When the gas-phase electron-impact dissociative ionization ZrO(OH) + e⁻ → O⁺ + Zr(OH) + 2e⁻ is calculated with B2GP-PLYP-D3(BJ)//ωB97X-D3(BJ) (remark: not checked against measurements; spin-contaminated), the minimum energy thermochemically required for the reaction at 0 K is 21.49 eV.
When the gas-phase dissociative ionization e⁻ + GaMeBr2 → GaBr2 + CH3⁺ + 2 e⁻ is calculated with CCSD(T)//ωB97X-D3(BJ) (remark: not checked against measurements), the minimum energy thermochemically required for the reaction at 0 K is 12.96 eV.
When the gas-phase electron-impact dissociative ionization CHF2CH2 + e⁻ → H⁺ + CHF2CH + 2e⁻ (parent molecule: 2,2-difluoroethyl radical) is calculated with ωB97M-V//ωB97X-D3(BJ) (remark: not checked against measurements), the minimum energy thermochemically required for the reaction at 0 K is 18.19 eV.
When the reaction Re(OH)4(g) + e⁻ → Re(OH)3(g) + OH⁻(g) is calculated with B2GP-PLYP-D3(BJ)//ωB97X-D3(BJ) (remark: not checked against measurements), the minimum energy thermochemically required for the reaction at 0 K is 1.67 eV.
When the gas-phase dissociative electron attachment e⁻ + Ru(Me-amd)2(CO) → Ru(Me-amd)(CO)⁻ + Me-amd (Me-amd: N,N'-dimethylacetamidinato) is calculated with ωB97M-V//ωB97X-D3(BJ) (remark: not checked against measurements), the minimum energy thermochemically required for the reaction at 0 K is 2.63 eV.
When the gas-phase ion-pair formation e⁻ + CHF2I → CHF2⁺ + I⁻ + e⁻ is calculated with B2GP-PLYP-D3(BJ)//ωB97X-D3(BJ) (remark: not checked against measurements), the minimum energy thermochemically required for the reaction at 0 K is 7.93 eV.
We ran ωB97M-V//ωB97X-D3(BJ) on the gas-phase dissociative ionization e⁻ + Hguan → CH3CHNC(N(CH3)2)NHCH(CH3)2 + CH3⁺ + 2 e⁻ (parent molecule: N,N'-diisopropyl-N'',N''-dimethylguanidine) and found that its minimum energy thermochemically required for the reaction at 0 K is 12.98 eV.
We ran r2SCAN-D4//ωB97X-D3(BJ) on the gas-phase dissociative electron attachment e⁻ + Pd(PF3) → Pd⁻ + PF3 (remark: not checked against measurements) and found that its minimum energy thermochemically required for the reaction at 0 K is 1.67 eV.
We ran r2SCAN-D4//ωB97X-D3(BJ) on dissociative electron attachment to gas-phase RuCl3Br yielding Cl⁻ and RuCl2Br (remark: not checked against measurements; a ground state's spin is unsure) and found that its minimum energy thermochemically required for the reaction at 0 K is -0.96 eV.
When the gas-phase dissociative ionization e⁻ + IrMe(CO)3 → IrMe(CO)2⁺ + CO + 2 e⁻ is calculated with B2GP-PLYP-D3(BJ)//ωB97X-D3(BJ) (remark: not checked against measurements), the minimum energy thermochemically required for the reaction at 0 K is 10.19 eV.
When the gas-phase dissociative electron attachment e⁻ + IrHF2 → IrF2 + H⁻ is calculated with B2GP-PLYP-D3(BJ)//ωB97X-D3(BJ) (remark: not checked against measurements), the minimum energy thermochemically required for the reaction at 0 K is 2.21 eV.
We ran ωB97M-V//ωB97X-D3(BJ) on the reaction SiHFClI(g) + e⁻ → SiHClI⁺(g) + F⁻(g) + e⁻ (remark: not checked against measurements) and found that its minimum energy thermochemically required for the reaction at 0 K is 10.66 eV.
When the gas-phase dissociative electron attachment e⁻ + Si(OEt)2 → Si(OEt)⁻ + OEt is calculated with PBE0-D3(BJ)//ωB97X-D3(BJ) (remark: not checked against measurements; a structure keeps a stray imaginary mode), the minimum energy thermochemically required for the reaction at 0 K is 3.95 eV.
When the gas-phase dissociative ionization e⁻ + Ir(MeCp)(C2H4)2 → Ir(C2H4)2 + MeCp⁺ + 2 e⁻ is calculated with r2SCAN-D4//ωB97X-D3(BJ) (remark: not checked against measurements; a ground state's spin is unsure), the minimum energy thermochemically required for the reaction at 0 K is 11.39 eV.
We ran ωB97M-V//ωB97X-D3(BJ) on the gas-phase dissociative electron attachment e⁻ + Ga(NEtMe)3 → Ga(NEtMe)2 + NEtMe⁻ (remark: not checked against measurements) and found that its minimum energy thermochemically required for the reaction at 0 K is 2.58 eV.
We ran PBE0-D3(BJ)//ωB97X-D3(BJ) on the gas-phase dissociative electron attachment e⁻ + SnMeI2 → SnMeI + I⁻ (remark: not checked against measurements) and found that its minimum energy thermochemically required for the reaction at 0 K is -1.41 eV.